Computed values

When Ga4GeSb2Se [I-42m] is calculated with perturbation theory (r2SCAN), the electronic dielectric constant supplied to AMSET is 14.5.
When As2 Se2 Te1 [C2/m] is calculated with perturbation theory (r2SCAN), the electronic dielectric constant supplied to AMSET is 17.5.
We ran perturbation theory (r2SCAN) on Ge1 Mg2 Se4 [Pnma] and found that its electronic dielectric constant supplied to AMSET is 6.0.
When Ga1 N1 O2 Zn2 [Cmc21] (temperature: 600, bands: hse06, carriers: electrons, doping: 19) is calculated with perturbation theory (r2SCAN), the electronic dielectric constant supplied to AMSET is 4.7.